First-principles data

## BN (space group F-43m), Zn on B's site, charge +1, spin 1, about C3v symmetry, nucleus: B with 4 N at 1.52 to 1.57 Å, 1.52 Å from the atom with the most spin, mean of 3 alike
PBEsol on HSE06 geometries results
isotropic ¹¹B hyperfine coupling constant: -3.50 MHz
b(¹¹B) (A∥ = a + 2b): 0.35 MHz
nuclear quadrupole coupling constant of ¹¹B: -0.29 MHz
∫(ρ↑ − ρ↓) dV over the atom's Voronoi cell: 0.000 electrons